CuPdO2 (P2/m), start: r²SCAN+U / spin-polarised G₀W₀@r2SCAN+U (with r2SCAN+U's spin-orbit coupling added) / energy of the lowest empty d state above the CBM (G0W0 on r2SCAN+U, with SOC) 0.00 eV